Calculated properties

pristine (0001) facet of α-phase Al2O3, surface Al atom (bonded to 3 O, and to C of the adsorbate; 0.3 Å above the adsorbate-free surface's top heavy atom) beside intact adsorbed thiophene, coverage 0.73 per nm² / r2SCAN+rVV10 / bond length Al-O: 1.71 Å / bond length Al-C (to the adsorbate): 2.26 Å